Computed values

Zr2Ti2Cu2O [I4/mmm]
functional: r2SCAN meta-GGA
mass of Mg taken up in step 1 relative to initial sample mass: 5.8 %

Th2Hf2Cu2O [I4/mmm]
functional: r2SCAN meta-GGA
mass of Mg taken up in step 1 relative to initial sample mass: 1.3 %

Nb3MoB8 [P6/mmm]
functional: r2SCAN meta-GGA
mass of Mg taken up in step 1 relative to initial sample mass: 3.2 %